Computed values

r2SCAN run on CuAuF4 in I4/mcm finished: Cu 3d partial density of states at the Fermi level per eV per Cu atom = 1.29, Au 5d partial density of states at the Fermi level per eV per Au atom = 0.098, F 2p partial density of states at the Fermi level per eV per F atom = 0.055
r2SCAN+rVV10 run on CdBeTe2 in P-4m2, No. 115 finished: energy separation between the two highest valence bands = 0.00 eV
r2SCAN+U run on Ba2TiMoO6 in I4/mmm, No. 139 finished: magnetic moment per atom = 0.0 Bohr magnetons per atom
r2SCAN run on Cu7Ag2 in I4/mmm, No. 139 finished: Cu 3d partial density of states at the Fermi level per eV per Cu atom = 0.096, Ag 4d partial density of states at the Fermi level per eV per Ag atom = 0.043
r2SCAN run on ScHfAu2Ga2 in P-6m2, No. 187 finished: mean net atomic charge of Sc from Bader analysis = 1.58 e, mean net atomic charge of Hf from Bader analysis = 1.77 e, mean net atomic charge of Au from Bader analysis = -1.52 e, mean net atomic charge of Ga from Bader analysis = -0.16 e
r2SCAN run on MnTi5N6 in C2/m, No. 12 finished: maximum local spin magnetic moment μ_spin within a sphere = 3.74 Bohr magnetons
r2SCAN+rVV10 run on rock-salt ErSb in Fm-3m, No. 225 finished: ε″ (interband, 0.5 eV) = 4.2, ε″ (interband, 0.75 eV) = 0.82, ε″ (interband, 1 eV) = 7.3, ε″ (interband, 1.25 eV) = 16, ε″ (interband, 1.5 eV) = 14, ε″ (interband, 2 eV) = 12
r2SCAN run on Na2In2TeS6 in C2/m, No. 12 finished: conduction-band density-of-states effective mass = 1.3 m_e, CB effective density of states at room temperature = 3.5e+19 cm^-3, CB1–CB2 separation = 0.22 eV, mh* = 1.3 m_e, hole DOS mass mdh = 3.7 m_e, Nv at room temperature = 1.8e+20 cm^-3
r2SCAN run on Ir2CrGe in I4/mmm finished: germanium 4p occupation number per atom = 2.9, Ge 4p-band center vs. EF (occupied states) = -5.31 eV
r2SCAN+rVV10 run on RbHgScTe3 in Cmcm, No. 63 finished: mean net atomic charge of Rb from Bader analysis = 0.80 e, mean net atomic charge of Hg from Bader analysis = 0.01 e, mean net atomic charge of Sc from Bader analysis = 1.72 e, mean net atomic charge of Te from Bader analysis = -0.84 e
r2SCAN+U run on Li4ZnMnO6 in C2 finished: conduction-band density-of-states effective mass = 8.9 m_e, CB effective density of states at room temperature = 6.7e+20 cm^-3, ΔE to next CB (same spin) = 0.01 eV, mh* = 2.1 m_e, hole DOS mass mdh = 4.7 m_e, Nv at room temperature = 2.5e+20 cm^-3
r2SCAN run on Zr2Rh5AlB2 in P4/mbm, No. 127 finished: zirconium 4d occupation number per atom = 2.8, Zr 4d-band center vs. EF (occupied states) = -3.48 eV, rhodium 4d occupation number per atom = 8.2, Rh 4d-band center vs. EF (occupied states) = -3.69 eV, aluminum 3p occupation number per atom = 2.2, Al 3p-band center vs. EF (occupied states) = -3.83 eV
r2SCAN run on α-U finished: nearest-neighbour U–U distance = 2.67 Å
r2SCAN run on La3CuSn2 in Pnma, No. 62 finished: tin 5s occupation number per atom = 1.4, Sn 5s-band center vs. EF (occupied states) = -7.23 eV, tin 5p occupation number per atom = 3.1, Sn 5p-band center vs. EF (occupied states) = -1.74 eV
r2SCAN+rVV10 run on La4GeAs2Se in P2/m, No. 10 finished: L* = 62, CIE a* = 3, b* = -3, C* (CIELAB color) = 4
r2SCAN run on Sc2RuPtGa4 in Amm2, No. 38 finished: calculated energy gap = 0.0 eV
r2SCAN+U run on LaNiIrO6 in P312, No. 149 finished: mean net atomic charge of La from Bader analysis = 2.29 e, mean net atomic charge of Ni from Bader analysis = 1.49 e, mean net atomic charge of Ir from Bader analysis = 2.29 e, mean net atomic charge of O from Bader analysis = -1.01 e
r2SCAN run on BaPd2SnSb in P21/m finished: wavelength of the reflectance dip = 460 nm, R at the reflectance dip = 24 %
r2SCAN run on Mg2IrPt in P4/mmm, No. 123 finished: ε″ (interband, 0.5 eV) = 73, ε″ (interband, 0.75 eV) = 54, ε″ (interband, 1 eV) = 35, ε″ (interband, 1.25 eV) = 22, ε″ (interband, 1.5 eV) = 21, ε″ (interband, 2 eV) = 15
r2SCAN run on Sc3Zr13 in Amm2 finished: scandium 3d occupation number per atom = 1.8, Sc 3d-band center vs. EF (occupied states) = -1.06 eV, zirconium 4d occupation number per atom = 3.1, Zr 4d-band center vs. EF (occupied states) = -1.37 eV
r2SCAN run on La3Pd2Au9 in Immm finished: width of the hyperbolic region = 0.00 eV, average interband contribution to Im(ε) in the 800–2500 nm range = 39
r2SCAN run on LaNiSb2 in P4/nmm finished: V/N = 25 Å^3/atom
r2SCAN run on Na3TcO5 in P3121, No. 152 finished: V/N = 13 Å^3/atom
r2SCAN run on Y2Pd5Cu2Zn in P4/mbm, No. 127 finished: ε″ (interband, 3 eV) = 10, ε″ (interband, 5 eV) = 7.1